Simulation summary

[SevenNet-l3i5 (machine-learned potential)] LaIn2BiTe4 [P2/m, no. 10], ε_biax = +2.4% in the (001) plane: lowest zone-center optical phonon frequency (negative if imaginary) = 19.55 cm^-1
[EAM (force field)] B19 TiAu, -3% biaxial (100) strain at constant perpendicular cell length: lowest zone-center optical phonon frequency (negative if imaginary) = 57.68 cm^-1
[DFT-PBEsol] SrPtSn [P4/nmm, no. 129]: lowest zone-center optical phonon frequency (negative if imaginary) = -32.30 cm^-1
[r²SCAN+D3(BJ)] KH2I [Pmmn, no. 59] (remark: doubtful): lowest zone-center optical phonon frequency (negative if imaginary) = -189.8 cm^-1
[DFT (r2SCAN)] HfCuSi2 [P4/nmm, no. 129], ε_biax = -2.4% in the (001) plane: lowest zone-center optical phonon frequency (negative if imaginary) = 110.3 cm^-1
[DFT-PBEsol] CuAu-ordered GaAlN2, under 16 GPa: lowest zone-center optical phonon frequency (negative if imaginary) = 252.6 cm^-1, orientation-averaged phonon thermal conductivity at 300 K = 194.7 W/(m K), κ_ph(300 K) perpendicular to the c axis = 211.8 W/(m K), lattice contribution to the c-axis thermal conductivity at 300 K = 160.4 W/(m K), lattice thermal conductivity (κ_xx + κ_yy + κ_zz)/3 at 300 K with one isotope per element = 217.8 W/(m K)
[DFT-PBEsol] HfPb2 [P4/nmm], on the lattice of HfSb2: lowest zone-center optical phonon frequency (negative if imaginary) = 34.51 cm^-1
[hybrid DFT (HSE06)] Be5Zn [F-43m, no. 216]: lowest zone-center optical phonon frequency (negative if imaginary) = 244.8 cm^-1
[DFT-PBEsol] RbY2InS4 [P-6m2, no. 187], +2% biaxial (11-20) strain at constant perpendicular cell length: lowest zone-center optical phonon frequency (negative if imaginary) = 35.61 cm^-1, average ε_∞ = 6.341, orientationally averaged refractive index in the long-wavelength limit = 2.518
[DFT-PBEsol] Si3GeO8 [Pmmm]: lowest zone-center optical phonon frequency (negative if imaginary) = 191.8 cm^-1, orientation-averaged phonon thermal conductivity at 300 K = 46.56 W/(m K), lattice thermal conductivity (κ_xx + κ_yy + κ_zz)/3 at 300 K with one isotope per element = 48.21 W/(m K)
[hybrid DFT (HSE06)] TiMoAl [P63/mmc, no. 194]: lowest zone-center optical phonon frequency (negative if imaginary) = -37.33 cm^-1
[DFT-PBEsol] HgCu4 [I4/m, no. 87], +1% strain applied along the [110] axis: lowest zone-center optical phonon frequency (negative if imaginary) = 106.5 cm^-1
[DFT (r2SCAN)] IrBiS [Pca21, no. 29]: lowest zone-center optical phonon frequency (negative if imaginary) = 86.54 cm^-1, orientation-averaged phonon thermal conductivity at 300 K = 14.62 W/(m K), lattice thermal conductivity (κ_xx + κ_yy + κ_zz)/3 at 300 K with one isotope per element = 14.73 W/(m K)
[PET-MAD-S 1.6 (machine-learned potential)] TlPN2 [Fd-3m, no. 227], in the unit cell of CsPN2: lowest zone-center optical phonon frequency (negative if imaginary) = -158.9 cm^-1
[hybrid DFT (HSE06)] CoPSe [P213, no. 198]: lowest zone-center optical phonon frequency (negative if imaginary) = 167.6 cm^-1
[MACE-MPA-0 (machine-learned potential)] KNaAl2Si2 [P4mm, no. 99]: lowest zone-center optical phonon frequency (negative if imaginary) = 105.7 cm^-1
[DFT-PBEsol] Sc3InN4 [Pm-3m, no. 221]: lowest zone-center optical phonon frequency (negative if imaginary) = 158.4 cm^-1, orientation-averaged phonon thermal conductivity at 300 K = 18.43 W/(m K), lattice thermal conductivity (κ_xx + κ_yy + κ_zz)/3 at 300 K with one isotope per element = 18.45 W/(m K)
[DFT-PBEsol] Ba2CuZn [R3m, no. 160], under 1.5 GPa: lowest zone-center optical phonon frequency (negative if imaginary) = 50.73 cm^-1
[HSE06+D3(BJ)] YHCl2 [P63/mmc, no. 194]: lowest zone-center optical phonon frequency (negative if imaginary) = 27.89 cm^-1
[DFT-PBEsol] AuCd4 [I4/mmm]: lowest zone-center optical phonon frequency (negative if imaginary) = 54.46 cm^-1
[DFT (r2SCAN)] AlB2As3 [I-4m2, no. 119], under 7.5 GPa: lowest zone-center optical phonon frequency (negative if imaginary) = 104.6 cm^-1
[DFT-PBEsol] Ni5PdB6 [Cm, no. 8]: lowest zone-center optical phonon frequency (negative if imaginary) = 148.6 cm^-1
[WC] MgPd2As [Fm-3m, no. 225]: lowest zone-center optical phonon frequency (negative if imaginary) = 93.77 cm^-1
[DFT (r2SCAN)] M'-YTaO4 [P2/c], -1% biaxial strain in the (100) plane: lowest zone-center optical phonon frequency (negative if imaginary) = 122.8 cm^-1, average ε_∞ = 4.323, orientationally averaged refractive index in the long-wavelength limit = 2.079
[DFT-PBEsol] Al3GaO6 [Pc, no. 7], +1% strain applied along the [010] axis: lowest zone-center optical phonon frequency (negative if imaginary) = 161.8 cm^-1, average ε_∞ = 3.745, orientationally averaged refractive index in the long-wavelength limit = 1.935
[PET-OMat-S (machine-learned potential)] Mg2PdAl [P63/mmc]: lowest zone-center optical phonon frequency (negative if imaginary) = 84.39 cm^-1
[DFT (r2SCAN)] MgCN2 [P63/mmc], +2.25% shear strain between [1-100] and [0001]: lowest zone-center optical phonon frequency (negative if imaginary) = 40.70 cm^-1, average ε_∞ = 3.211, orientationally averaged refractive index in the long-wavelength limit = 1.792
[PET-OMat-S (machine-learned potential)] RbInGeBr6 [P312]: lowest zone-center optical phonon frequency (negative if imaginary) = 18.59 cm^-1
[DFT-PBEsol] KAuTe2 [P4/mbm]: lowest zone-center optical phonon frequency (negative if imaginary) = 16.78 cm^-1
[hybrid DFT (HSE06)] NbCo2Zn [Fm-3m, no. 225], ε_biax = +2.4% in the (001) plane (remark: doubtful): lowest zone-center optical phonon frequency (negative if imaginary) = 172.6 cm^-1
[DFT (LDA)] Pb3S2Se [P-3m1, no. 164]: lowest zone-center optical phonon frequency (negative if imaginary) = 48.07 cm^-1
[MACE-MPA-0 (machine-learned potential)] V3HfCN3 [I4mm, no. 107]: lowest zone-center optical phonon frequency (negative if imaginary) = 108.1 cm^-1